Simulation summary

tetragonal La5AuAl19 (No. 107) by r²SCAN => N(E_F) with SOC 0.51 per eV per atom
Zr3Cu2Au (P4mm) by r²SCAN => N(E_F) with SOC 0.61 per eV per atom
rhombohedral Pt3Zn3Ga (No. 166) by r²SCAN => N(E_F) with SOC 0.26 per eV per atom
tetragonal Y2Au3Al4Ge (No. 115) by r²SCAN => N(E_F) with SOC 0.36 per eV per atom
tetragonal YAu4Al3 (No. 123) by r²SCAN => N(E_F) with SOC 0.47 per eV per atom
cubic PrTl3 (No. 221) by r²SCAN => N(E_F) with SOC 0.59 per eV per atom
Pd3Pt4Al2 (C2/m) by r²SCAN => N(E_F) with SOC 0.57 per eV per atom
orthorhombic Ca2Pt9Al16 (No. 71) by r²SCAN => N(E_F) with SOC 0.29 per eV per atom, E_coh (SOC) 5.00 eV/atom
monoclinic CaPt2Ge3 (No. 12) by r²SCAN => N(E_F) with SOC 0.32 per eV per atom
Pd2AgSb (Fm-3m) by r²SCAN => N(E_F) with SOC 0.49 per eV per atom
cubic LaPt4Bi12 (No. 204) by r2SCAN+rVV10 => N(E_F) with SOC 0.54 per eV per atom
orthorhombic Y3Ir3In2Sn (No. 38) by r²SCAN => N(E_F) with SOC 0.62 per eV per atom
tetragonal NiIrAu (No. 129) by r²SCAN => N(E_F) with SOC 0.76 per eV per atom
orthorhombic Ba4PdPt3 (No. 25) by r²SCAN => N(E_F) with SOC 0.09 per eV per atom
orthorhombic KCaReH9 (No. 62) by r²SCAN => N(E_F) with SOC 0.12 per eV per atom
tetragonal Ho5Ni2Bi (No. 140) by r²SCAN => N(E_F) with SOC 0.79 per eV per atom